DFT results

According to r2SCAN+D3(BJ), a nanosheet of monoclinic ordered BiSbS0.5Te2.5 (P2/m, monoclinic) (number of layers: 1) has an electron affinity χ of 4.4 eV.